First-principles data

PET-MAD (a learned potential) run on (10-12) GB in Ru finished: grain boundary formation energy = 0.738 J/m^2, grain boundary expansion = 0.0822 Å
PET-MAD (a learned potential, grain ang: 18, relaxed ang: 12) run on Σ9(221) interface in a bicrystal of molybdenum finished: grain boundary formation energy = 2.00 J/m^2, grain boundary expansion = 0.200 Å
PET-MAD (a learned potential) run on Σ9(114) interface in a bicrystal of cobalt finished: grain boundary formation energy = 1.12 J/m^2, grain boundary expansion = 0.0639 Å
r2SCAN run on a Σ5(310) grain boundary in Cu finished: grain boundary formation energy = 0.969 J/m^2, grain boundary expansion = 0.283 Å, area-specific resistance = 0.1512 fΩ m²
PET-MAD (a learned potential) run on Σ5 coincidence-site-lattice (100) twist boundary in rhodium finished: grain boundary formation energy = 1.10 J/m^2, grain boundary expansion = 0.268 Å